[r2SCAN+rVV10] PbGe2F6(010) slab (space group C2/m), slab thickness = 13.9 Å: ionization potential = 6.01 eV
[HSE06 hybrid DFT] Li2PdI6, nanosheet: ionization potential = 6.72 eV
[HSE06 hybrid DFT] BeZnTe2(110) slab (space group I-42d), slab thickness = 10.3 Å: ionization potential = 5.75 eV
[rev-vdW-DF2] BiSb3Te6 (space group Pm), sheet, 1 layer: ionization potential = 5.27 eV
[r2SCAN meta-GGA] Sr2Ag2ZrS5(010) slab (space group C2/m), slab thickness = 7.7 Å: ionization potential = 5.60 eV
[HSE06 hybrid DFT] LiBaInCl6(11-20) slab (space group P312), slab thickness = 6.6 Å: ionization potential = 8.28 eV
[r2SCAN+rVV10] antimony(III) sulfide, nanosheet: ionization potential = 5.68 eV
[DFT (PBEsol)] Tl4InI5, slab model of the (010) surface, thickness of about 10 Å, with substitution of the outermost In by Ag: ionization potential = 5.12 eV
[rev-vdW-DF2] Rb3LuF6(010) slab (space group C2/m), slab thickness = 13.1 Å: ionization potential = 6.50 eV
[vdW-DF3-opt2] In2ZrTe3(010) slab (space group C2/m), slab thickness = 12.8 Å: ionization potential = 4.69 eV
[MVS] VTeI (space group P21/m), sheet, 2 layers: ionization potential = 5.32 eV
[HISS] scandium sesquitelluride(0001) slab (space group R-3c), slab thickness = 9.9 Å: ionization potential = 6.21 eV
[HSE06+D3] Ag2HfCl6 (space group P-31m), nanosheet, 3 ML (remark: doubtful: the cell may not be fully relaxed): ionization potential = 7.95 eV
[HSE06 hybrid DFT] lanthanum lutetium oxide(11-20) slab (space group P3m1), slab thickness = 7.5 Å: ionization potential = 5.09 eV
[HISS] HfTiSnS6 (space group Cm), nanosheet, layer count 1: ionization potential = 7.44 eV
[r2SCAN meta-GGA] nickel(II) tungstate(001) slab (space group P21/c), slab thickness = 5.0 Å: ionization potential = 6.99 eV